Compound; Space group; System; Functional; Remark; Result
single Sr atom on freestanding monolayer 1H-MoSe2 with a V_Mo defect; -; -; rev-vdW-DF2 on r2SCAN+rVV10 geometries; "not checked against measurements; a trap on the path costs more to leave; leaving the opening costs more"; barrier to pass through the sheet from where it lands 0.88 eV
Al3Ni2; P-3m1; one Cl atom captured by the Ni monovacancy, Cl coordinated by 4 Al, vacancy formation energy included, Cl referenced to Cl2 gas and removed Ni to elemental Ni; r2SCAN+rVV10 on rescaled r2SCAN geometries; not checked against measurements; "solution energy (without zero-point energy) 2.48 eV; solution energy (with zero-point energy from r2SCAN) 2.51 eV"